| Crystal | Space group | Functional | Refractive index at 589 nm for light polarized at 34° to a | Refractive index for 589 nm light polarised parallel to the b-axis | n(589 nm) at 42° from c |
|---|---|---|---|---|---|
| monoclinic PbFe(TeO3)2 | No. 15 | r2SCAN+U+rVV10 shifted to the HSE06 gap | 2.15 | 2.22 | 2.24 |